Q: What does HSE give for Ga substituting for Si in La2InSi2 (P4/mbm) (1 in 12)?
A: The substitutional energy is 0.1 eV.